First-principles data

Compound  System  Method  Remark  E_ads of the molecule (negative = bound) [eV]
amorphous SiO2 with 4.1 OH per nm²  trihydrido(trimethylamine)aluminium adsorbed on a full inhibitor layer of (dimethylamino)trimethylsilane (bound by SiMe3(NMe2) + H* → SiC3H9* + C2H7N; 2.8 per nm²), 1.45 nm² cell  r2SCAN+rVV10  not checked against measurements; one patch of a glass that a learned potential made; the slab has a lower form  -0.43
amorphous HfO2 with 6.7 OH per 100 Å² of surface  HfCl4 adsorbed on a full inhibitor layer of phenylphosphonic acid (bound by PhPO3H2 + OH* → PC6H5O3* + H* + H2O; 3.3 per nm²), surface cell area 1.19 nm²  HSE06-D3(BJ)//r2SCAN+rVV10  not checked against measurements; includes a rearrangement of the surface; it binds more strongly between the inhibitors; one patch of a glass that a learned potential made  -1.22
bare TiN(100)  trimethylindium adsorbed on a full inhibitor layer of butanethiol (bound by BuSH → C4H9S* + ½ H2; 5.6 per nm²), less one molecule per cell,, 1.78 nm² cell  optB88-vdW//r2SCAN+rVV10  not checked against measurements; its electronic state is in doubt; the reference layer relaxed to a lower form  -0.57
bare Ru(0001) surface  bis(ethylcyclopentadienyl)ruthenium adsorbed on a full inhibitor layer of imidazole (bound by imidazole → C3H3N2* + ½ H2; 4.4 per nm²), less one molecule per cell,, surface cell area 1.57 nm²  r2SCAN+rVV10  not checked against measurements  -1.05